| compound | system | theory | remark | result |
|---|---|---|---|---|
| amorphous HfO2 surface with OH at an areal density of 6.7 nm⁻² | Ta atom (bonded to 5 F, and to 2 O of the surface) of intact adsorbed TaF5, at a coverage of 0.84/nm² | r2SCAN on r2SCAN+rVV10 geometries | one small patch, and a learned potential made the glass; less sure, as electrons probably drifted into a level that the hole pulls down | Q_Bader of Ta (final state, incl. core-hole charge) 3.05 e; Bader electron gain ΔN of the adsorbate in response to core ionization (overestimates the transferred charge) 0.48 |
| distorted, bare (100) slab of cubic TaN | surface Ta atom (bonded to 5 N, and to N of the adsorbate; 0.5 Å below the adsorbate-free surface's top heavy atom; one of 3 alike) beside intact adsorbed Hf(NMe2)4, at a coverage of 0.65/nm² | r2SCAN on r2SCAN+rVV10 geometries | the thin slab distorts; the surface is metastable, as it has a lower form | Bader effective charge of tantalum in the ground state 1.87 e; Q_Bader of Ta (final state, incl. core-hole charge) 1.35 e; full span of initial-state Ta 4f7/2 XPS shifts within the set of like atoms (highest − lowest) 0.24 eV |